First-principles data

1T-NiTe2, manganese-for-nickel substitution (Mn_Ni), 1 in 9 | PBEsol | mean density of states in a window of roughly ±0.4 eV centred on E_F 0.553 states/eV per atom | spin polarization ratio near the Fermi energy -5.64 % | M_tot per cell 2.878 Bohr magnetons | highest spin magnetic moment among all atomic sites 2.793 Bohr magnetons
hexagonal SnNi3 | revTPSS | mean density of states in a window of roughly ±0.4 eV centred on E_F 0.736 states/eV per atom
SnGeSi (P3m1), neutral Ge vacancy (next to 4 Si), 24-atom cell | PBEsol | mean density of states in a window of roughly ±0.4 eV centred on E_F 0.242 states/eV per atom
Si6C5Ge (Cm), sulfur-for-carbon substitution (S_C) (site 3 of 5), 1 in 15 | r2SCAN | mean density of states in a window of roughly ±0.4 eV centred on E_F 0.116 states/eV per atom
WTaS2Se2 (P3m1), arsenic-for-selenium substitution (As_Se) (next to 3 Ta), 25% As | r2SCAN+D3(BJ) | mean density of states in a window of roughly ±0.4 eV centred on E_F 0.393 states/eV per atom
GaAg2Li (Fm-3m), palladium-for-silver substitution (Pd_Ag), 1 in 16 | LDA | mean density of states in a window of roughly ±0.4 eV centred on E_F 0.272 states/eV per atom
Cd5Cu2 (P63/mmc) | PBE | mean density of states in a window of roughly ±0.4 eV centred on E_F 0.253 states/eV per atom
RhRu (P4/mmm) | PBEsol+D3(BJ)-ATM | mean density of states in a window of roughly ±0.4 eV centred on E_F 1.047 states/eV per atom | Voigt–Reuss–Hill shear modulus 211.5 GPa | VRH Young's modulus 525.5 GPa | ν (Hill average) 0.243 | polycrystalline longitudinal elastic wave velocity v_l 6.960 km/s | transverse sound velocity v_t of the polycrystalline aggregate 4.058 km/s
La2BiO2 (I4/mmm), neutral O interstitial, 25-atom cell | PBEsol | mean density of states in a window of roughly ±0.4 eV centred on E_F 0.138 states/eV per atom
WSiC2 (R3m), phosphorus-for-carbon substitution (P_C) (3-fold site), 7.14% P | PBE | mean density of states in a window of roughly ±0.4 eV centred on E_F 0.395 states/eV per atom
ordered SnAs0.5P0.5 (P4/mmm) | r2SCAN (remark: doubtful) | mean density of states in a window of roughly ±0.4 eV centred on E_F 0.304 states/eV per atom
TiSi (Cmmm), zirconium-for-titanium substitution (Zr_Ti), under +1.2% of biaxial strain in the (100) plane, 1 in 16 | PBEsol | mean density of states in a window of roughly ±0.4 eV centred on E_F 0.593 states/eV per atom
InGaNAs (P3m1), Sn substituting for As (4-fold site), 1 in 8 | PBEsol | mean density of states in a window of roughly ±0.4 eV centred on E_F 0.143 states/eV per atom
Ti4H5 (P-42m) | PBE | mean density of states in a window of roughly ±0.4 eV centred on E_F 0.552 states/eV per atom
delta-AuSn (P63/mmc) | LDA | mean density of states in a window of roughly ±0.4 eV centred on E_F 0.338 states/eV per atom
V3NbSe8 (C2/m) | PBEsol | mean density of states in a window of roughly ±0.4 eV centred on E_F 0.580 states/eV per atom | spin polarization ratio near the Fermi energy 30.33 % | highest spin magnetic moment among all atomic sites 1.143 Bohr magnetons
Rh3Al (P63/mmc) | LDA | mean density of states in a window of roughly ±0.4 eV centred on E_F 1.001 states/eV per atom
WC-type NbN, chlorine-for-nitrogen substitution (Cl_N), 1 in 18 | PBEsol | mean density of states in a window of roughly ±0.4 eV centred on E_F 0.140 states/eV per atom
ordered Hf0.5Ti0.5C (R-3m) | RPBE | mean density of states in a window of roughly ±0.4 eV centred on E_F 0.158 states/eV per atom
Au2SiP2 (Cmcm) | PBEsol | mean density of states in a window of roughly ±0.4 eV centred on E_F 0.319 states/eV per atom
NiCo2S4 (I41/amd), Au substituting for Ni, 1 in 4 | r2SCAN | mean density of states in a window of roughly ±0.4 eV centred on E_F 0.482 states/eV per atom
Hf5C2N3 (C2/m), boron-for-carbon substitution (B_C), 1 in 6 | r2SCAN | mean density of states in a window of roughly ±0.4 eV centred on E_F 0.218 states/eV per atom
ordered Na0.5Li0.5MnS2 (Pmm2) | PBEsol (remark: not the ground state; doubtful) | mean density of states in a window of roughly ±0.4 eV centred on E_F 0.447 states/eV per atom | spin polarization ratio near the Fermi energy 5.53 %
WHfO4 (Pc) | PBE | mean density of states in a window of roughly ±0.4 eV centred on E_F 0.363 states/eV per atom